LDA run on monoclinic CrPO4F (C2/c), neutral P self-interstitial, cell size N_atoms = 28 finished: net spin magnetisation per cell = 13 Bohr magnetons, highest spin magnetic moment among all atomic sites = 3.932 Bohr magnetons
DD-r2SCANH run on cubic Fr3IrF6 (Fm-3m), neutral vacancy on the Ir sublattice, cell size N_atoms = 40 finished: net spin magnetisation per cell = 3 Bohr magnetons, highest spin magnetic moment among all atomic sites = 0.834 Bohr magnetons
r2SCAN0 run on K4ZnSb2 (R-3m), Ag substituting for Zn, 1 in 4 finished: net spin magnetisation per cell = 1 Bohr magnetons, highest spin magnetic moment among all atomic sites = 0.256 Bohr magnetons
LDA run on monoclinic RbIn5S8 (C2/m), substitutional As on the S site (site 2 of 4), dopant: As, 12.5% (remark: doubtful) finished: net spin magnetisation per cell = 0.332 Bohr magnetons, highest spin magnetic moment among all atomic sites = 0.098 Bohr magnetons
LDA run on rhombohedral VMoF6 (R-3), neutral vacancy on the Mo sublattice, cell size N_atoms = 32 (remark: doubtful: the moment doesn't fit the electron count, so bands are partly filled on this k-mesh) finished: net spin magnetisation per cell = 9.569 Bohr magnetons, highest spin magnetic moment among all atomic sites = 2.203 Bohr magnetons
mBEEF run on tetragonal In2BP3 (I-4m2), substitutional Fe on the In site, site fraction 1/10 (remark: doubtful) finished: net spin magnetisation per cell = 1 Bohr magnetons
PBEsol run on zinc-blende indium monophosphide, substitutional Se on the In site, site fraction 1/16 finished: net spin magnetisation per cell = 0.926 Bohr magnetons, highest spin magnetic moment among all atomic sites = 0.173 Bohr magnetons
TPSSh run on rhombohedral InAl5As6 (R3), neutral In self-interstitial, cell size N_atoms = 24 (remark: doubtful) finished: net spin magnetisation per cell = 0.249 Bohr magnetons, highest spin magnetic moment among all atomic sites = 0.012 Bohr magnetons
PBEsol run on K3NaFeCl6 (R-3c), Sr substituting for K, 1 in 12 finished: net spin magnetisation per cell = 15 Bohr magnetons, highest spin magnetic moment among all atomic sites = 3.353 Bohr magnetons
r2SCAN+rVV10 run on monoclinic Pb3TiO5 (P21), substitutional Al on the Pb site (site 2 of 3), site fraction 1/12 finished: net spin magnetisation per cell = 1 Bohr magnetons
r2SCAN run on Sr3AsClBr2 (P4/mmm), S substituting for Br, 1 in 8 (remark: doubtful) finished: net spin magnetisation per cell = 0.424 Bohr magnetons, highest spin magnetic moment among all atomic sites = 0.040 Bohr magnetons
r2SCAN run on Cd3ZnTe4 (I-42m), Sb substituting for Cd (site 1 of 2), 1 in 12 (remark: doubtful: the moment doesn't fit the electron count, so bands are partly filled on this k-mesh) finished: net spin magnetisation per cell = 0.707 Bohr magnetons, highest spin magnetic moment among all atomic sites = 0.208 Bohr magnetons
r2SCAN run on Ga3Al2PAs4 (P1), neutral Al vacancy (next to 4 As), 30-atom cell (remark: doubtful: the moment doesn't fit the electron count, so bands are partly filled on this k-mesh) finished: net spin magnetisation per cell = 1.158 Bohr magnetons, highest spin magnetic moment among all atomic sites = 0.176 Bohr magnetons
WC run on chalcopyrite copper aluminium ditelluride, substitutional Ni on the Cu site, site fraction 1/8 finished: net spin magnetisation per cell = 1 Bohr magnetons, highest spin magnetic moment among all atomic sites = 0.669 Bohr magnetons
WC run on rock-salt muriate of potash, neutral vacancy on the K sublattice, cell size N_atoms = 32 finished: net spin magnetisation per cell = 0.997 Bohr magnetons, highest spin magnetic moment among all atomic sites = 0.107 Bohr magnetons
HSEsol run on cubic AgTlVF6 (F-43m), neutral vacancy on the Tl sublattice, cell size N_atoms = 36 finished: net spin magnetisation per cell = 3 Bohr magnetons, highest spin magnetic moment among all atomic sites = 0.778 Bohr magnetons
WC run on rhombohedral AgVF6 (R-3), neutral vacancy on the Ag sublattice, cell size N_atoms = 32 finished: net spin magnetisation per cell = 1 Bohr magnetons, highest spin magnetic moment among all atomic sites = 0.242 Bohr magnetons
r2SCAN+rVV10 run on monoclinic Mg3Zn4S7 (Cm), neutral vacancy on the Zn sublattice (site 3 of 4), cell size N_atoms = 42 finished: net spin magnetisation per cell = 2 Bohr magnetons, highest spin magnetic moment among all atomic sites = 0.240 Bohr magnetons
HLE16 run on monoclinic Cu2Al2STe3 (C2), substitutional Cl on the S site, site fraction 1/4 (remark: doubtful) finished: net spin magnetisation per cell = 0.991 Bohr magnetons
r2SCAN+D4 run on monoclinic CaOF (C2/m), substitutional P on the O site, site fraction 1/8 finished: net spin magnetisation per cell = 1 Bohr magnetons, highest spin magnetic moment among all atomic sites = 0.151 Bohr magnetons
PBEsol run on cubic NaAu3TiTe4 (P-43m), neutral vacancy on the Ti sublattice, cell size N_atoms = 36 (remark: doubtful: the moment doesn't fit the electron count, so bands are partly filled on this k-mesh) finished: net spin magnetisation per cell = 1.057 Bohr magnetons, highest spin magnetic moment among all atomic sites = 0.086 Bohr magnetons
r2SCAN run on tetragonal AgCuHgSiSe4 (I-4), substitutional In on the Hg site, site fraction 1/4 (remark: doubtful) finished: net spin magnetisation per cell = 0.476 Bohr magnetons, highest spin magnetic moment among all atomic sites = 0.098 Bohr magnetons
PBEsol run on monoclinic calcium metavanadate (CaV2O6) (C2/c), substitutional W on the vanadium site, site fraction 1/8 finished: net spin magnetisation per cell = 0.998 Bohr magnetons, highest spin magnetic moment among all atomic sites = 0.235 Bohr magnetons
HLE17 run on wurtzite boron monophosphide (P63mc), substitutional Br on the P site, dopant: Br, 4.17% finished: net spin magnetisation per cell = 0.000 Bohr magnetons, highest spin magnetic moment among all atomic sites = 0.000 Bohr magnetons
PBEsol run on In3Ga4AlP8 (Pm), neutral P vacancy (site 2 of 8), 32-atom cell (remark: doubtful: the moment doesn't fit the electron count, so bands are partly filled on this k-mesh) finished: net spin magnetisation per cell = 0.526 Bohr magnetons, highest spin magnetic moment among all atomic sites = 0.066 Bohr magnetons
r2SCAN+D3(BJ) run on orthorhombic CuGeO3 (Pmma), Bi substituting for Ge, 12.5% Bi (remark: not the ground state) finished: net spin magnetisation per cell = 7 Bohr magnetons, highest spin magnetic moment among all atomic sites = 0.708 Bohr magnetons
HSE06 run on 3R delafossite YCuO2, substitutional P on the O site, site fraction 1/26 finished: net spin magnetisation per cell = 1 Bohr magnetons, highest spin magnetic moment among all atomic sites = 0.279 Bohr magnetons
r2SCAN run on trigonal Ga5AlP2Sb4 (P3m1), substitutional Cd on the Al site, site fraction 1/4 (remark: doubtful: the moment doesn't fit the electron count, so bands are partly filled on this k-mesh) finished: net spin magnetisation per cell = 0.777 Bohr magnetons, highest spin magnetic moment among all atomic sites = 0.080 Bohr magnetons
N12 run on orthorhombic YAlGeO5 (Pbam), substitutional F on the O site (next to 2 Ge), site fraction 1/20 (remark: doubtful: the moment doesn't fit the electron count, so bands are partly filled on this k-mesh) finished: net spin magnetisation per cell = 0.501 Bohr magnetons, highest spin magnetic moment among all atomic sites = 0.072 Bohr magnetons
DD-RSH-CAM run on rhombohedral Cd2SnSiO6 (R3), substitutional Al on the Sn site, site fraction 1/4 finished: net spin magnetisation per cell = 1 Bohr magnetons, highest spin magnetic moment among all atomic sites = 0.205 Bohr magnetons
r2SCAN run on monoclinic MgTl2Cl4 (C2/m), substitutional O on the Cl site (2-fold site), dopant: O, 8.33% finished: net spin magnetisation per cell = 1 Bohr magnetons, highest spin magnetic moment among all atomic sites = 0.293 Bohr magnetons
PBEsol run on orthorhombic SnSi5C6 (Pmm2), neutral vacancy on the C sublattice (site 1 of 4), cell size N_atoms = 72 (remark: doubtful) finished: net spin magnetisation per cell = 0.166 Bohr magnetons, highest spin magnetic moment among all atomic sites = 0.008 Bohr magnetons